First-principles data

## NiSi2 in Fm-3m, cubic, solute Hf atoms, rich limits from the elemental reference phases or the onset of spontaneous vacancy formation, neglecting secondary compound phases
optB86b-vdW on r2SCAN geometries results
remark: the same calculation in r2SCAN missed its lab check; this route is in doubt
equilibrium activation energy Q for diffusion via Ni vacancies in the Ni-rich limit, measured from its lowest-energy site: 7.13 eV
equilibrium activation energy for diffusion by the Ni vacancy mechanism, relative to its most stable site (Si-rich limit): 4.67 eV